Simulation summary

Crystal & Symmetry & Case & Method & Remark & Result \\
\hline
Mg3IrAu2 & P4/mmm & - & DFT-HSE06 & doubtful: it includes the strain energy of another functional's geometry & heat of formation -0.53 eV per atom \\
TlPS3 & Immm & (110) surface, 5.1 Å film & HISS & - & calculated energy gap 3.47 eV \\
TaFePd14 & P4/mmm & - & DFT-PBEsol & - & unit-cell edge length a 5.491 Å; lattice parameter c 7.715 Å \\
La4YSe5 & I4/m & (001) surface, 11.9 Å film & r²SCAN+SOC & doubtful & D(E) averaged from about 0.2 eV below to about 0.2 eV above E_F 0.578 states/eV per atom \\
Ru4NiSi5 (ruthenium nickel silicide) & No. 12 & (100) slab, 11.7 Å thin film & DFT-HSE06 & - & work function φ 4.96 eV \\
BeP2 (beryllium phosphide) & No. 92 & substitutional lithium impurity at the beryllium site, on 1 of 16 sublattice sites & EV93 & doubtful & total spin moment per cell 0.334 μ_B; largest local magnetic moment (spin contribution) 0.041 μ_B \\
TaNb4Ga3 & I4/mcm & (101) surface, 6.8 Å film & DFT-HSE06 & doubtful: the average over energy may be far from the value at the Fermi level itself, and can even change the other way & D(E) averaged from about 0.2 eV below to about 0.2 eV above E_F 0.586 states/eV per atom \\
shandite-type Tl2Pd3S2 & - & neutral nitrogen interstitial, 28 atoms/cell & DFT-r2SCAN & - & D(E) averaged from about 0.4 eV below to about 0.4 eV above E_F 0.470 states/eV per atom \\
Pb3TeO4I2(010) surface & No. 38 & 11.4 Å thin film & SCAN+rVV10 & - & E_vac − E_VBM 6.61 eV \\
Zn2AlGa3Se8 (zinc aluminum gallium selenide) & No. 166 & - & DFT-PBEsol & - & crystal density 5.521 g/cm³; average nearest-neighbor distance ⟨d_NN⟩ 2.486 Å; unit-cell edge length a 7.518 Å; lattice parameter c 18.41 Å; average bond length from Ga to its 6 closest atoms 2.578 Å; average bond length from Al to its 6 closest atoms 2.553 Å \\
Nb4InC2Bi(11-20) surface & No. 187 & 6.5 Å thin film & DFT-r2SCAN & - & work function φ 3.83 eV \\
Zr5C4O & C2/m & - & HSE12s & - & D(E) averaged from about 0.4 eV below to about 0.4 eV above E_F 0.247 states/eV per atom \\
intermetallic PtAg2Cu3(110) surface & No. 47 & 6.6 Å thin film & DFT-r2SCAN & - & average nearest-neighbor distance ⟨d_NN⟩ 2.572 Å; extent of the slab's atomic coordinates along the surface normal 4.740 Å; shortest nearest-neighbor distance 2.478 Å \\
intermetallic Co4CuGa5 & No. 123 & - & r²SCAN+rVV10 & - & total magnetic moment per atom 0.20 μB/atom \\
HgGeF6 & No. 148 & - & DFT-r2SCAN & - & unit-cell edge length a 5.108 Å; lattice parameter c 14.23 Å \\
KNaCuAs & P21/m & - & DFT-HSE06 & - & calculated widest DOS gap near the Fermi level E_F 1.462 eV; calculated highest occupied to lowest unoccupied eigenvalue gap 1.462 eV \\